With r2SCAN+U, we obtain for Ag2O7V2 [C2/c, no. 15] a highest magnetic moment on any atom of 0.35 μ_B, a J_s of 0.00 T and an energy of the lowest non-ferromagnetic order relative to the ferromagnetic state of -27 meV per magnetic atom.
With r2SCAN+rVV10, we obtain for InSe [Pnnm, no. 58] a formation enthalpy of -0.64 eV/atom. In the lab, InSe (phase not stated) shows a formation enthalpy of -28.2 kcal/mol (298 K, combustion calorimetry).
With DFT-r2SCAN, we obtain for a (100)-oriented surface of Ge2Si [P-42m, no. 111] a surface energy of 1.31 J/m2.
Calculations on Ba7In4HfTa4O24 [R3m] with DFT-r2SCAN yield a B_0 of 165 GPa.
Calculations on Sb_Te in GaInMgTe4 [I-4, no. 82] with r2SCAN+rVV10, against HSE06's band edges yield a min(E_T − E_V, E_C − E_T) for the deepest defect level of 0.81 eV, a donor level below the CBM of 2.09 eV and an antimony acceptor depth relative to the valence band edge of 0.81 eV.
With r2SCAN+U, we obtain for BFe3O5 ludwigite [Pbam, no. 55] an elastic shear modulus of 63 GPa and a Young's modulus E of 167 GPa.
With DFT-r2SCAN, we obtain for N14Th13 [P-1, no. 2] a formation enthalpy of -1.73 eV/atom.
Calculations on ZrSb3 [P21/m] with r2SCAN+D3 yield a volume per atom of 25.6 Å^3/atom.
Calculations on CaLi2O2 [P-3m1, no. 164] with DFT-r2SCAN yield an elastic shear modulus of 75 GPa and a Young's modulus E of 180 GPa.
Calculations on CaPt30Rh6Y11 [P-3m1, no. 164] with DFT-r2SCAN (remark: the magnetic order is undecided) yield a magnetic moment of 0.03 μB per atom.
With DFT-r2SCAN, we obtain for BiInSn6Te8 [P4/mmm, no. 123] a density ρ of 6.56 g/cm3, an energy relative to competing phases of 28 meV per atom, a cohesive energy (E_coh) of 2.91 eV/atom and a total density of states (TDOS) at E_F of 0.14 per eV per atom.
With r2SCAN+rVV10, we obtain for the (100) surface of In4Se5S [C2/m] a surface energy of 0.29 J/m2.